Cd3O2Cl2 (space group No. 14) by DFT-HSE06 → calculated band gap 2.64 eV
Mn3Ga2Al (space group No. 65), (1 0 0) facet, 3.8 Å thick film by DFT-r2SCAN → work function 4.28 eV
ZrPt12In3 (space group No. 123), Ga_{In} center (site 2 of 2), 1-in-6 replacement by SOGGA → density of states within about 0.4 eV of the Fermi level 0.557 states/eV per atom
Al2BAs3 (space group No. 44), (0 1 0) facet, 11.4 Å thick film by DFT-r2SCAN → electron affinity 3.98 eV
NiAu5Cu6 (space group No. 65) by MACE-MPA-0 (machine-learned potential) → lowest optical phonon at the zone centre (negative if imaginary) 57.42 cm⁻¹
IrB, slab cut parallel to the (100) plane, thickness t ≈ 8 Å by DFT-r2SCAN (remark: doubtful) → density of states within about 0.2 eV of the Fermi level 0.454 states/eV per atom
Au3Ag5 (space group I-4m2) by DFT-HSE06 → density of states within about 0.2 eV of the Fermi level 0.205 states/eV per atom
Ca4CoNiO6 (space group No. 12) by DFT-HSE06 → net moment 0.08 μB/atom